First-principles data

## hydrogen-passivated (2×1) reconstruction of the silicon (001) surface, outside the reaction site, reaction SiHCl3(g) → SiCl3* + H* (dissociative adsorption) at the two atoms of one dimer (bare Si and bare Si), A = 2.36 nm² per surface cell
rev-vdW-DF2//r2SCAN+rVV10 results
remark: not checked against measurements
reactant adsorption energy (negative if bound): -0.37 eV
energy of reaction, from isolated reactants to product: -2.38 eV

## low-cristobalite SiO2(101) carrying 4.9 single silanol (≡Si–OH) sites per nm², etch step (*O)SiF3 + PF5(g) → *OPF4 + SiF4(g) (PF5 breaking the last Si-O back bond; once the site has reacted with 2 HF), simulation cell of 1.63 nm²
HSE06-D3(BJ)//r2SCAN+rVV10 results
remark: not checked against measurements
E_ads of the reactant (negative if bound): -0.33 eV
E(separated products) − E(separated reactants): -0.14 eV
ΔE_rxn from isolated reactants to adsorbed products (before desorption): -0.38 eV
desorption energy E_des of the volatile product: 0.24 eV

## bare silicon (001) wafer surface, 2×1 reconstructed, reaction H2O(g) → OH* + H* (dissociative adsorption) at the two atoms of one dimer (bare Ge and bare Ge), A = 2.36 nm² per surface cell
rev-vdW-DF2//r2SCAN+rVV10 results
remark: not checked against measurements; the adsorbed state is at another site
reactant adsorption energy (negative if bound): -0.77 eV